Compound & Symmetry & Case & lab value & Theory & Remark & Result \\
\hline
NiRh$_{3}$Ru$_{4}$ & P$\bar{6}$m2 & - & - & PBEsol & - & formation enthalpy 0.02 eV atom⁻¹ \\
Zn$_{5}$HgS$_{4}$Se$_{2}$ & P3m1 & As-for-S substitution (site 1 of 4), on 1 of 16 sublattice sites & - & r2SCAN+rVV10 & doubtful: the moment doesn't fit the electron count, so bands are partly filled on this k-mesh & total spin moment m$_{s}$ of the cell 0.522 μ_B; maximum local spin moment 0.119 μ_B \\
RaBiO2I & Cmcm & Te substituting for I, 1 in 8 & - & HSE06 & - & energy of substitution 2.26 eV \\
C15 Cr$_{2}$Nb & - & Sn-for-Cr substitution, on 1 of 16 sublattice sites & - & PBEsol & - & energy of substitution 0.32 eV \\
MnK$_{4}$Br$_{6}$ & R$\bar{3}$c & neutral vacancy on the Mn sublattice, 44-site supercell, all Δμ = 0 relative to the elemental phases & - & PBEsol & - & ΔE$_{f}$ 2.02 eV \\
MnPd$_{2}$Te$_{4}$ & I4$_{1}$/amd & Se-for-Te substitution, on 1 of 16 sublattice sites & - & r2SCAN & - & density of electronic states g(E) within roughly 0.4 eV on either side of the Fermi level 0.617 states/eV per atom; spin polarization P close to the Fermi level -14.30 %; total spin moment m$_{s}$ of the cell 12.65 μ_B; maximum local spin moment 3.791 μ_B \\
Ca$_{2}$N$_{2}$S & C2/c & (010) surface, thickness t = 7.7 Å & - & LDA & - & density of electronic states g(E) within roughly 0.2 eV on either side of the Fermi level 0.509 states/eV per atom \\
NiPt$_{2}$Fe & I$\bar{4}$m2 & (100) surface, thickness t = 3.7 Å & - & AM05 & - & density of electronic states g(E) within roughly 0.2 eV on either side of the Fermi level 1.105 states/eV per atom; maximum local spin moment 3.242 μ_B \\
RbFr$_{4}$Br$_{5}$ & Immm & (100) surface, thickness t = 10.2 Å & - & PBEsol & - & surface formation energy 0.17 J m-2 \\
MoTiS$_{3}$Te & P3m1 & In-for-Mo substitution (next to 6 S), on 1 of 6 sublattice sites & - & LDA & - & density of electronic states g(E) within roughly 0.4 eV on either side of the Fermi level 0.536 states/eV per atom \\
In$_{6}$Co$_{4}$Ca & I$\bar{4}$2m & - & - & HSE06 & - & density of electronic states g(E) within roughly 0.4 eV on either side of the Fermi level 0.248 states/eV per atom; spin polarization P close to the Fermi level -12.92 %; maximum local spin moment 1.919 μ_B \\
USbAs & P4/nmm & - & a = 4.152, c = 8.463 Å (Cu2Sb type, X-ray diffraction), density = 9.9 g/cm³ (Cu2Sb type, X-ray density, X-ray diffraction) & PBEsol & - & a-axis lattice constant 4.090 angstrom; c-axis length 8.260 angstrom; density 10.45 g cm⁻³; average nearest-neighbour interatomic distance 2.952 angstrom; average distance from As to its 12 nearest neighbors 3.155 angstrom \\
Ga$_{4}$In$_{2}$BP$_{7}$ & Cm & neutral vacancy on the P sublattice (site 5 of 7), 28-site supercell, all Δμ = 0 relative to the elemental phases & - & r2SCAN & - & ΔE$_{f}$ 1.82 eV \\
NiPdGe & P4/nmm & Cd-for-Ni substitution, on 1 of 8 sublattice sites & - & PET-OMat-S (machine-learned potential) & - & energy of substitution 2.15 eV \\
MnCaSrSe$_{3}$ & Cmcm & Fe-for-Mn substitution, on 1 of 6 sublattice sites & - & r2SCAN & not the ground state & calculated largest E$_{g}$ near the Fermi energy 0.953 eV; calculated energy of the lowest unoccupied state relative to the highest occupied state 0.953 eV \\
Ba$_{5}$SeS$_{3}$Te & Imm2 & - & - & LDA & doubtful: it includes the strain energy of another functional's geometry & formation enthalpy -2.22 eV atom⁻¹ \\
Th$_{2}$N$_{2}$Se & P$\bar{3}$m1 & S-for-Se substitution, on 1 of 6 sublattice sites & - & PBEsol & - & energy of substitution -0.35 eV \\
Mo$_{5}$NbTa$_{4}$ & P4/mmm & - & - & optB88-vdW & - & calculated electronic band gap 0.00 eV \\
Ti2MnIr2CuGa2 & P-4m2 & Zn substituting for Ga, 1 in 8 & - & r2SCAN & - & a-axis lattice constant 4.225 angstrom; c-axis length 6.096 angstrom; average distance from the dopant site to its 8 nearest neighbors 2.610 angstrom; relative change in volume per atom -0.089 % \\
AgAuMg$_{2}$ & P4/mmm & neutral vacancy on the Mg sublattice, 32-site supercell, all Δμ = 0 relative to the elemental phases & - & PBEsol & - & ΔE$_{f}$ 1.75 eV \\
GeBi$_{2}$S$_{4}$ & R$\bar{3}$m & - & - & rVV10 & - & formation enthalpy -0.46 eV atom⁻¹ \\
FeCo4PtNi6 & Immm & - & - & EAM (force field) & - & volume per atom 11.2 Å^3/atom \\
Nb3Zn & Pm-3n & neutral Zn-on-Nb antisite, 32-atom cell, Nb-rich & - & PBEsol & - & ΔE$_{f}$ 0.03 eV \\
LaCu2InO4 & P-3m1 & (11-20) surface, 7.2 Å film & - & PBEsol & - & ionization potential (IP) 4.18 eV \\
beta-KP$_{2}$SbSe$_{6}$ & - & neutral Se on the Sb site, 40-site supercell, all Δμ = 0 relative to the elemental phases & - & PBEsol & - & ΔE$_{f}$ 1.84 eV \\
Hf2GeN & P63/mmc & - & - & PBEsol & - & volume per atom 14.9 Å^3/atom \\
Al$_{3}$PdRh$_{2}$Zr$_{3}$ & P$\bar{6}$2m & - & - & SevenNet-l3i5 (machine-learned potential) & - & Hill-averaged shear modulus G$_{H}$ 23.37 GPa; E$_{Hill}$ 66.34 GPa; elastic stiffness constant C$_{11}$ 191.6 GPa; elastic stiffness constant C$_{12}$ 145.0 GPa; elastic stiffness constant C$_{13}$ 125.9 GPa; elastic stiffness constant C$_{33}$ 129.3 GPa \\
Pt$_{7}$ZrGe$_{2}$ & I4/mmm & (100) surface, thickness t = 8.0 Å & - & rev-vdW-DF2 & doubtful: it includes the strain energy of another functional's geometry & surface formation energy 1.95 J m-2 \\
SnAg$_{7}$ & Fm$\bar{3}$m & neutral Sn on the Ag site (next to 10 Ag and 2 Sn), periodic cell with 32 atoms & - & r2SCAN+rVV10+SOC & - & density of electronic states g(E) within roughly 0.4 eV on either side of the Fermi level 0.272 states/eV per atom \\
Ga$_{3}$PdPt$_{2}$Mg$_{3}$ & P$\bar{6}$2m & - & - & r2SCAN & - & a-axis lattice constant 6.940 angstrom; c-axis length 3.610 angstrom; density 8.588 g cm⁻³; average nearest-neighbour interatomic distance 2.643 angstrom; smallest interatomic separation 2.574 angstrom \\
IrTiSi & Pnma & Hf-for-Ti substitution, 12.5% Hf substitution & - & PBEsol & - & density of electronic states g(E) within roughly 0.4 eV on either side of the Fermi level 0.623 states/eV per atom \\
BaSr2Pd & Cmcm & - & - & HSE06 & - & density of electronic states g(E) within roughly 0.4 eV on either side of the Fermi level 0.614 states/eV per atom \\